Computed values

| crystal | symmetry | case | theory | result | measured |
|---|---|---|---|---|---|
| triclinic Sr4O2(SO4)S | P-1 | - | r²SCAN | density 4.08 g/cm³; energy above competing phases 67 meV/atom; cohesive energy 5.06 eV/atom | - |
| tetragonal HfCuAg2 | P4mm | - | r²SCAN | density 11.15 g/cm³; cohesive energy 4.05 eV/atom; states at Fermi level 0.322 per eV per atom | - |
| scheelite-type ScVO4 | I41/a | - | r²SCAN | density 4.25 g/cm³; energy above competing phases 24 meV/atom; cohesive energy 6.46 eV/atom | ScVO4 (I41/amd): density 3600 kg/m³ |
| orthorhombic Pt2TiGe | Pmm2 | - | r²SCAN | density 12.75 g/cm³; energy above competing phases 126 meV/atom; cohesive energy 5.73 eV/atom; states at Fermi level 0.30 per eV per atom | - |
| orthorhombic AlSn2Bi | Pmm2 | - | r2SCAN+rVV10 | density 7.40 g/cm³; energy above competing phases 188 meV/atom; cohesive energy 3.12 eV/atom; states at Fermi level 0.41 per eV per atom | - |
| Ba3BiSnO4 | P4/nmm | - | r²SCAN | density 6.87 g/cm³; energy above competing phases 68 meV/atom; cohesive energy 4.78 eV/atom; states at Fermi level 0.15 per eV per atom | - |
| trigonal NiWO4 | P312 | - | r2SCAN+U | density 8.09 g/cm³ | - |
| orthorhombic SrW5Si3 | Pmma | ISPIN = 1 | r²SCAN | density 11.28 g/cm³; cohesive energy 6.36 eV/atom; states at Fermi level 0.28 per eV per atom | - |
| ScSn3Bi5 | P1 | - | r2SCAN+rVV10 | density 8.60 g/cm³; energy above competing phases 64 meV/atom; cohesive energy 3.17 eV/atom; states at Fermi level 0.38 per eV per atom | - |
| tetragonal Sr2CoGaAsO3 | P4/nmm | - | r²SCAN | density 5.94 g/cm³; cohesive energy 4.87 eV/atom; states at Fermi level 0.192 per eV per atom | - |
| hexagonal Fe3PdSb4 | P63/mmc | - | PBEsol | density 8.98 g/cm³; states at Fermi level 0.65 per eV per atom | - |
| Ta4Ge | P21/m | - | r²SCAN | density 15.18 g/cm³; energy above competing phases 10 meV/atom; cohesive energy 7.40 eV/atom; states at Fermi level 0.60 per eV per atom | - |